First-principles data

When Li$_{2}$PbGeS$_{4}$ in I-42m is calculated with r2SCAN meta-GGA, the density is 4.18 g/cm³, the energy above competing phases is -14 meV/atom and the cohesive energy is 3.66 eV/atom. Measurements on it find a density of 4.244 g/cm³ (tetragonal, 173 K, calculated from X-ray cell).
We ran r2SCAN meta-GGA on LiAsO$_{3}$ in Fddd and found that its density is 4.52 g/cm³, its energy above competing phases is 50 meV/atom and its cohesive energy is 4.26 eV/atom. Experiment gives LiAsO3 (C2/c) a density of 3.66 g/cm³ (single crystal, pycnometry).